Calculated properties

Task: estimate the r²SCAN result for a (110) slab of KNdP₄O₁₂ [P2₁] (remark: may be polar).
Answer: surface energy 0.85 J/m²

Task: estimate the r2SCAN+U result for a (01-12) slab of HgNiO₂ [R-3m].
Answer: surface energy 0.51 J/m²

Q: What does GGA-PBEsol give for a (101) slab of Ac₂CoN₂ [I4/mmm]?
A: The surface energy is 1.29 J/m².

Q: What does r2SCAN+rVV10 give for a (11-1) slab of NO₂ [P1] (remark: may be polar)?
A: The surface energy is 0.27 J/m².

Q: What does r²SCAN give for a (011) slab of Ca₂SiO₄ [Pc]?
A: The surface energy is 0.63 J/m².

Q: What does GGA-PBEsol give for a (211) slab of ScV₄Pt₅ [P4/m]?
A: The surface energy is 2.27 J/m².

Task: estimate the r2SCAN+U result for a (310) slab of FePO₄ [I4₁/amd].
Answer: surface energy 0.73 J/m²

Task: estimate the r²SCAN result for a (100) slab of Cu₂RhIrRe₂S₈ [I-42m].
Answer: surface energy 0.87 J/m²

Q: What does r2SCAN+rVV10 give for a (114) slab of InSn₂Sb [I-42d]?
A: The surface energy is 0.63 J/m².

Q: What does r²SCAN give for the (321) surface of SnTcO4 [I41md] (remark: may be polar)?
A: The surface energy is 1.58 J/m².

Q: What does r²SCAN give for a (02-21) slab of ZrNb₂MnFe₄ [R3m]?
A: The surface energy is 2.38 J/m².

Q: What does r2SCAN+rVV10 give for a (311) slab of Rb₂HfTeO₆ [Fm-3m]?
A: The surface energy is 1.24 J/m².

Q: What does r2SCAN+rVV10 give for a (120) slab of NaLaAu₂As₂ [Pnnm]?
A: The surface energy is 0.89 J/m².

Q: What does r²SCAN give for the (210) surface of LiNbRu2 [Fm-3m]?
A: The surface energy is 2.29 J/m².

Q: What does r2SCAN+rVV10 give for the (001) surface of NaMnAs [P4/nmm]?
A: The surface energy is 0.38 J/m².

Q: What does r2SCAN+rVV10 give for a (010) slab of ScSn₂SbS₆ [P2₁]?
A: The surface energy is 0.23 J/m².

Task: estimate the r²SCAN result for the (11-20) surface of HfTi4Mn2 [R-3m].
Answer: surface energy 2.00 J/m²

Task: estimate the r²SCAN result for a (001) slab of AgHg₂Si₂F₁₃ [P-1].
Answer: surface energy 0.15 J/m²

Q: What does r²SCAN give for a (10-1) slab of Co₃NiAlSi₃ [P2₁] (without spin polarization)?
A: The surface energy is 2.25 J/m².

Q: What does r²SCAN give for a (100) slab of Sr₈Ni₄O₁₅ [C2/m]?
A: The surface energy is 0.63 J/m².

Q: What does r²SCAN give for the (201) surface of Mg2MnNi2Ga [C2]?
A: The surface energy is 1.46 J/m².

Q: What does r²SCAN give for the (112) surface of NiTh4N4 [P4/nmm] (no spin)?
A: The surface energy is 1.48 J/m².

Q: What does r²SCAN give for a (103) slab of AcBiThO₆ [Imm2] (remark: perhaps lowered by a distortion)?
A: The surface energy is 0.76 J/m².

Task: estimate the r2SCAN+rVV10 result for the (001) surface of HgSnAs2 [I-42d].
Answer: surface energy 0.61 J/m²